Computed values

A two-dimensional structure of Cd<sub>2</sub>ZnCl<sub>6</sub> was studied in PBE+D3, where its electron affinity equals 3.93 eV.
Within SCAN, a two-dimensional structure of Sb<sub>2</sub>Se<sub>3</sub> is found to have an electron affinity of 4.49 eV.
Within HSE06@PBE, a two-dimensional structure of WMoSe<sub>4</sub> (+2.4% biaxial strain in its plane) (remark: doubtful: the step to a band edge, which was taken from another method's bands, may not hold here) is found to have an electron affinity of 3.55 eV.
A two-dimensional structure of Ge<sub>2</sub>CO<sub>2</sub> (+1.5% biaxial strain in its plane) was studied in PBE+D3(BJ), where its electron affinity equals 5.86 eV.
A two-dimensional structure of In<sub>2</sub>GaSb<sub>3</sub>S<sub>9</sub> was studied in DFT (PBEsol) (remark: doubtful), where its electron affinity equals 4.62 eV.
Within DFT (PBE), a two-dimensional structure of ScSbSeTe<sub>2</sub> (remark: doubtful) is found to have an electron affinity of 4.97 eV.
Within DFT (PBE), a two-dimensional structure of HfS<sub>2</sub> is found to have an electron affinity of 5.09 eV.
A two-dimensional structure of Ge<sub>2</sub>SiP<sub>3</sub> (+3% biaxial strain in its plane) was studied in DFT (PBE), where its electron affinity equals 4.27 eV.